Calculated properties

Ti2AlC MAX phase (space group P63/mmc)
functional: r2SCAN+SOC
density of states within about 0.2 eV of the Fermi level: 0.320 states/eV per atom

Al3 As1 P2 (space group Imm2), P = 1 GPa
functional: PBEsol
theoretical band gap: 1.31 eV